First-principles data

amorphous 5:1:3 indium-gallium-zinc oxide, O atom (bonded to 2 In, 1 Ga and 1 Zn at 1.88 to 2.57 Å), defect-free, quenched sample 5 / r2SCAN meta-GGA (remark: such values missed their lab check; a learned potential made the glass) / quadrupole coupling C_Q of ¹⁷O: 3.79 MHz / field-gradient asymmetry η: 0.43
amorphous 3:2:1 indium-gallium-zinc oxide, O atom (bonded to 2 In and 2 Ga; 3.71 Å from the defect) at an O vacancy (charge +2; the missing O was bonded to 2 In, 1 Ga and 1 Zn; nearest metals In at 2.4 Å, In at 2.5 Å, Ga at 2.6 Å, Zn at 2.9 Å and Zn at 3.0 Å) / r2SCAN meta-GGA (remark: such values missed their lab check; a learned potential made the glass; the sign means little, as η is near 1) / quadrupole coupling C_Q of ¹⁷O: 1.98 MHz / field-gradient asymmetry η: 1
amorphous Ga-Zn oxide (Ga:Zn = 2:1), O atom (bonded to 2 Ga and 1 Zn at 1.85 to 1.99 Å), defect-free, quenched sample 5 / r2SCAN meta-GGA (remark: such values missed their lab check; a learned potential made the glass) / quadrupole coupling C_Q of ¹⁷O: 5.79 MHz / field-gradient asymmetry η: 0.28
In-Ga-O in the amorphous phase (In:Ga at. ratio 1:5), O atom (bonded to 3 Ga; 2.65 Å from the defect) at interstitial H (charge -1; as a hydroxyl; nearest metals Ga at 2.5 Å, Ga at 2.5 Å, Ga at 2.6 Å, Ga at 2.6 Å and Ga at 3.0 Å) / LAK on r2SCAN geometries (remark: such values missed their lab check; a learned potential made the glass; metals trap two of the electrons, and in HSE06 such forms are almost never as stable as charge +1) / quadrupole coupling C_Q of ¹⁷O: 5.08 MHz
amorphous In-Zn oxide (In:Zn = 5:1), O atom (bonded to 3 In and 1 Zn; 3.03 Å from the defect) at an O vacancy holding one H (charge +1; as H on metal; the missing O was bonded to 2 In and 2 Zn; nearest metals Zn at 1.9 Å, In at 2.2 Å, In at 2.3 Å, Zn at 2.7 Å and In at 3.8 Å) / LAK on r2SCAN geometries (remark: such values missed their lab check; a learned potential made the glass) / quadrupole coupling C_Q of ¹⁷O: -1.78 MHz
In-Zn-O in the amorphous phase (In:Zn at. ratio 1:5), O atom (bonded to 1 In and 3 Zn; 3.15 Å from the defect) at an O vacancy with one H 2.6 Å away (charge +1; as H on metal; the missing O was bonded to 1 In and 3 Zn; the metals nearest to the vacant site are Zn at 2.4 Å, Zn at 2.6 Å, Zn at 2.7 Å, In at 2.9 Å and Zn at 3.1 Å) / LAK on r2SCAN geometries (remark: such values missed their lab check; a learned potential made the glass; includes a lasting rearrangement of the glass) / quadrupole coupling C_Q of ¹⁷O: -2.02 MHz
amorphous 1:3:6 indium-gallium-zinc oxide, O atom (bonded to 1 Ga and 3 Zn; 3.27 Å from the defect) at an O vacancy (charge 0; the missing O was bonded to 1 Ga and 2 Zn; nearest metals Zn at 1.3 Å, Ga at 1.6 Å, Ga at 2.8 Å, Zn at 2.9 Å and Zn at 3.4 Å) / r2SCAN meta-GGA (remark: such values missed their lab check; a learned potential made the glass) / quadrupole coupling C_Q of ¹⁷O: 4.70 MHz / field-gradient asymmetry η: 0.42
amorphous 2:3:1 indium-gallium-zinc oxide, O atom (bonded to 2 Ga and 1 Zn at 1.84 to 2.01 Å), defect-free, quenched sample 3 / HSE06 on r2SCAN geometries (remark: such values missed their lab check; a learned potential made the glass) / quadrupole coupling C_Q of ¹⁷O: 4.91 MHz
amorphous 4:1:1 indium-gallium-zinc oxide, O atom (bonded to 3 In and 1 Zn at 1.94 to 2.43 Å), defect-free, quenched sample 6 / HSE06 on r2SCAN geometries (remark: such values missed their lab check; a learned potential made the glass) / quadrupole coupling C_Q of ¹⁷O: 5.40 MHz
amorphous In-Zn oxide (In:Zn = 2:1), O atom (bonded to 4 In; 3.68 Å from the defect) at an O vacancy with one H 4.4 Å away (charge -1; as H on metal; the missing O was bonded to 2 In and 2 Zn; the metals nearest to the vacant site are In at 1.8 Å, In at 2.0 Å, Zn at 2.2 Å, Zn at 3.2 Å and In at 3.5 Å) / LAK on r2SCAN geometries (remark: such values missed their lab check; a learned potential made the glass; the structure isn't a minimum in HSE06; it may ionize in a larger cell; metals trap two of the electrons, and in HSE06 such forms are almost never as stable as charge +1) / quadrupole coupling C_Q of ¹⁷O: 1.77 MHz
amorphous Ga-Zn oxide (Ga:Zn = 1:1), O atom (bonded to 3 Ga; 3.18 Å from the defect) at an O vacancy (charge 0; the missing O was bonded to 2 Ga and 1 Zn; nearest metals Ga at 1.5 Å, Ga at 1.7 Å, Zn at 2.5 Å, Ga at 3.5 Å and Ga at 3.8 Å) / HSE06 on r2SCAN geometries (remark: such values missed their lab check; a learned potential made the glass; the sign means little, as η is near 1) / quadrupole coupling C_Q of ¹⁷O: 3.64 MHz
amorphous 2:1:2 indium-gallium-zinc oxide, O atom (bonded to 2 In and 2 Zn; 3.14 Å from the defect) at interstitial H (charge -1; as H on metal; nearest metals Zn at 1.7 Å, Zn at 1.7 Å, In at 3.2 Å, In at 3.2 Å and Zn at 3.5 Å) / r2SCAN meta-GGA (remark: such values missed their lab check; a learned potential made the glass; usually not the lowest form at this charge) / quadrupole coupling C_Q of ¹⁷O: 1.56 MHz / field-gradient asymmetry η: 0.80
amorphous InGaZnO4 (cooled at 3 K/ps), O atom (bonded to 3 In and 1 Ga; 3.29 Å from the defect) at an O vacancy (charge 0; the missing O was bonded to 1 In, 1 Ga and 1 Zn; nearest metals Zn at 1.5 Å, In at 1.6 Å, Ga at 2.6 Å, Ga at 3.3 Å and In at 3.7 Å) / LAK on r2SCAN geometries (remark: such values missed their lab check; a learned potential made the glass) / quadrupole coupling C_Q of ¹⁷O: 3.33 MHz
In-Ga-O in the amorphous phase (In:Ga at. ratio 1:2), O atom (bonded to 2 In and 1 Ga at 1.83 to 2.22 Å), defect-free, quenched sample 3 / HSE06 on r2SCAN geometries (remark: such values missed their lab check; a learned potential made the glass) / quadrupole coupling C_Q of ¹⁷O: 5.61 MHz
amorphous In-Ga-Zn oxide (In:Ga:Zn = 1:4:1), O atom (bonded to 1 In, 1 Ga and 2 Zn; 3.90 Å from the defect) at an O vacancy (charge 0; the missing O was bonded to 1 In, 1 Ga and 1 Zn; nearest metals Ga at 1.5 Å, In at 1.8 Å, Zn at 2.5 Å, Ga at 3.3 Å and Ga at 3.5 Å) / HSE06 on r2SCAN geometries (remark: such values missed their lab check; a learned potential made the glass) / quadrupole coupling C_Q of ¹⁷O: -2.68 MHz
amorphous Ga-Zn oxide (Ga:Zn = 5:1), O atom (bonded to 3 Ga at 1.83 to 1.91 Å), defect-free, quenched sample 8 / r2SCAN meta-GGA (remark: such values missed their lab check; a learned potential made the glass) / quadrupole coupling C_Q of ¹⁷O: 5.45 MHz / field-gradient asymmetry η: 0.30
amorphous 1:3:2 indium-gallium-zinc oxide, O atom (bonded to 1 In and 2 Zn; 2.77 Å from the defect) at an O vacancy (charge +2; the missing O was bonded to 2 In, 1 Ga and 1 Zn; nearest metals Zn at 2.2 Å, In at 2.3 Å, In at 2.3 Å, Ga at 2.9 Å and Ga at 3.2 Å) / r2SCAN meta-GGA (remark: such values missed their lab check; a learned potential made the glass) / quadrupole coupling C_Q of ¹⁷O: 3.24 MHz / field-gradient asymmetry η: 0.81
In-Zn-O in the amorphous phase (In:Zn at. ratio 1:2), O atom (bonded to 4 In; 3.83 Å from the defect) at an O vacancy with one H 2.9 Å away (charge -1; as H on metal; the missing O was bonded to 1 In and 3 Zn; the metals nearest to the vacant site are Zn at 1.5 Å, Zn at 1.6 Å, Zn at 1.9 Å, In at 2.7 Å and In at 2.9 Å) / HSE06 on r2SCAN geometries (remark: such values missed their lab check; a learned potential made the glass; metals trap two of the electrons, and in HSE06 such forms are almost never as stable as charge +1) / quadrupole coupling C_Q of ¹⁷O: -0.81 MHz
amorphous In-Ga-Zn oxide (In:Ga:Zn = 3:1:1), O atom (bonded to 2 In and 2 Ga; to 2 In and 1 Ga without the defect; 2.86 Å from the defect) at interstitial H (charge -1; as H on metal; nearest metals Zn at 1.6 Å, In at 1.9 Å, In at 3.0 Å, In at 3.4 Å and In at 3.5 Å) / HSE06 on r2SCAN geometries (remark: such values missed their lab check; a learned potential made the glass; usually not the lowest form at this charge) / quadrupole coupling C_Q of ¹⁷O: 3.15 MHz
amorphous 10:1:1 indium-gallium-zinc oxide, O atom (bonded to 4 In; 3.58 Å from the defect) at an O vacancy with one H 3.3 Å away (charge -1; as H on metal; the missing O was bonded to 2 Ga and 1 Zn; the metals nearest to the vacant site are Ga at 1.6 Å, In at 2.0 Å, Ga at 2.2 Å, Zn at 3.3 Å and In at 3.7 Å) / HSE06 on r2SCAN geometries (remark: such values missed their lab check; a learned potential made the glass; it may ionize in a larger cell; metals trap two of the electrons, and in HSE06 such forms are almost never as stable as charge +1; includes a lasting rearrangement of the glass) / quadrupole coupling C_Q of ¹⁷O: -2.03 MHz
a-In₂O₃, O atom (bonded to 3 In; to 4 In without the defect; 2.56 Å from the defect) at an O vacancy holding one H (charge +1; as H on metal; the missing O was bonded to 4 In; nearest metals In at 2.0 Å, In at 2.1 Å, In at 2.2 Å, In at 2.9 Å and In at 3.5 Å) / r2SCAN meta-GGA (remark: such values missed their lab check; a learned potential made the glass) / quadrupole coupling C_Q of ¹⁷O: 4.44 MHz / field-gradient asymmetry η: 0.44
amorphous In-Ga oxide (In:Ga = 1:1), O atom (bonded to 2 In and 1 Ga at 1.91 to 2.14 Å), defect-free, quenched sample 8 / HSE06 on r2SCAN geometries (remark: such values missed their lab check; a learned potential made the glass) / quadrupole coupling C_Q of ¹⁷O: 6.00 MHz
In-Zn-O in the amorphous phase (In:Zn at. ratio 1:1), O atom (bonded to 3 In and 1 Zn; 3.80 Å from the defect) at interstitial H (charge -1; as H on metal; nearest metals In at 1.9 Å, Zn at 2.0 Å, In at 2.2 Å, In at 3.0 Å and In at 3.4 Å) / r2SCAN meta-GGA (remark: such values missed their lab check; a learned potential made the glass; usually not the lowest form at this charge; includes a lasting rearrangement of the glass) / quadrupole coupling C_Q of ¹⁷O: 1.96 MHz / field-gradient asymmetry η: 0.85
a-Ga₂O₃, O atom (bonded to 3 Ga; 3.63 Å from the defect) at interstitial H (charge -1; as a hydroxyl; nearest metals Ga at 2.3 Å, Ga at 2.3 Å, Ga at 2.4 Å, Ga at 2.5 Å and Ga at 2.9 Å) / HSE06 on r2SCAN geometries (remark: such values missed their lab check; a learned potential made the glass; metals trap two of the electrons; includes a lasting rearrangement of the glass) / quadrupole coupling C_Q of ¹⁷O: 5.72 MHz
In-Ga-O in the amorphous phase (In:Ga at. ratio 2:1), O atom (bonded to 2 In and 1 Ga; 3.01 Å from the defect) at an O vacancy holding one H (charge +1; as H on metal; the missing O was bonded to 2 In and 2 Ga; nearest metals Ga at 1.8 Å, Ga at 2.6 Å, In at 2.7 Å, Ga at 3.5 Å and Ga at 3.5 Å) / HSE06 on r2SCAN geometries (remark: such values missed their lab check; a learned potential made the glass; includes a lasting rearrangement of the glass) / quadrupole coupling C_Q of ¹⁷O: 6.13 MHz
amorphous 3:1:2 indium-gallium-zinc oxide, O atom (bonded to 4 In; 2.23 Å from the defect) at interstitial H (charge -1; as a hydroxyl; nearest metals Ga at 2.3 Å, In at 2.6 Å, In at 2.8 Å, In at 2.8 Å and Ga at 3.0 Å) / LAK on r2SCAN geometries (remark: such values missed their lab check; a learned potential made the glass; it may ionize in a larger cell; metals trap two of the electrons, and in HSE06 such forms are almost never as stable as charge +1) / quadrupole coupling C_Q of ¹⁷O: -2.27 MHz
Ga-Zn-O in the amorphous phase (Ga:Zn at. ratio 1:5), O atom (bonded to 2 Ga and 1 Zn; 2.76 Å from the defect) at interstitial H (charge -1; as a hydroxyl; nearest metals Ga at 2.3 Å, Zn at 2.6 Å, Zn at 2.7 Å, Ga at 2.7 Å and Ga at 3.4 Å) / LAK on r2SCAN geometries (remark: such values missed their lab check; a learned potential made the glass; metals trap two of the electrons, and in HSE06 such forms are almost never as stable as charge +1) / quadrupole coupling C_Q of ¹⁷O: 5.25 MHz